DFT results

According to r²SCAN, Sr2Pb(OH)8 (P21/c) has a CBM effective mass of 0.66 m₀.

At the r2SCAN+rVV10 level, monoclinic potassium europium iodide KEu2I5 (P2_1/c, no. 14) shows a CBM effective mass of 1.60 m₀.